Calculated properties

[r2SCAN+D3(BJ)] GaAl4As3Sb2 (No. 8), Al(i) (q = 0), simulation box of 30 atoms (remark: doubtful): net spin magnetisation per cell = 0.333 Bohr magnetons, largest single-site spin moment (m_max) = 0.008 Bohr magnetons
[PET-OMat-S (machine-learned potential)] ordered Sn0.25Ge0.75 (No. 160), Ge(i) (q = 0), Ge-rich case, periodic cell with 28 atoms: formation enthalpy = 2.2 eV
[r²SCAN] α-cadmium indium selenide, v(Se) (q = 0), 28-atom supercell, referenced to the pure elements: formation enthalpy = 2.3 eV
[revPBE] HfVO4 (No. 65), (010) slab, 10.0 Å slab (remark: doubtful: it includes the strain energy of another functional's geometry): surface formation energy = 0.5 J m⁻²
[PBE0] B2NP (No. 156): theoretical widest band gap in the vicinity of the Fermi level = 1.928 eV, theoretical energy gap between occupied and unoccupied states = 1.928 eV
[GGA-PBEsol] Ag2AlGaSe2Te2 (C2): lattice parameter a = 8.637 Å, cell length b = 11.54 Å, length of lattice vector c = 6.036 Å, mass per unit volume = 5.591 g/cm³, average nearest-neighbor distance ⟨d_NN⟩ = 2.526 Å, mean nearest-neighbour (NN) distance of aluminum for a coordination number of 4 = 2.519 Å
[GGA-PBEsol] LiI, (001) film, about 15 Å thick, with Cu for the outermost Li: VBM depth below vacuum = 5.0 eV
[optB86b-vdW] WMo2S3Se3 (No. 8), two-dimensional structure, 2 layers thick (remark: doubtful): electron affinity (EA) = 3.9 eV
[GGA-PBE] Al4P3N (No. 215) (remark: doubtful): electron effective mass = 0.22 m_0
[rev-vdW-DF2] WMoTe4 (Cm), sheet, 2 layers (remark: doubtful): electron affinity (EA) = 3.8 eV
[PBE+D3] rocksalt zinc monoxide: theoretical E_g = 0.7 eV; vs experiment: ZnO (phase not stated): band gap 3.2 eV (probably optical gap)
[GGA-PBE] MnP-type palladium monogermanide, (010) slab, 7.1 Å slab: average nearest-neighbor distance ⟨d_NN⟩ = 2.486 Å, height difference between the highest and lowest nuclei in the film = 5.204 Å, shortest interatomic contact = 2.461 Å
[GGA-PBEsol] PdNiGe2 (P21/m), (010) surface, 5.3 Å film: surface formation energy = 1.4 J m⁻²
[EAM (force field)] Ti2AgCu (P4mm) (remark: doubtful: it relaxed to a cell whose proportions differ from the given one's by over 8%): G_VRH = 28.42 GPa, E_Hill = 77.66 GPa, second-order elastic constant C11 = 106.0 GPa, second-order elastic constant C12 = 84.93 GPa, second-order elastic constant C13 = 97.30 GPa, second-order elastic constant C33 = 115.5 GPa
[r²SCAN] BaAl4 (I4/mmm), (100) surface, 13.6 Å film: surface formation energy = 0.8 J m⁻²
[LDA] Sc2AlN3 (Cmcm), (001) surface, 8.7 Å film: average nearest-neighbor distance ⟨d_NN⟩ = 2.064 Å, height difference between the highest and lowest nuclei in the film = 6.544 Å, shortest interatomic contact = 1.996 Å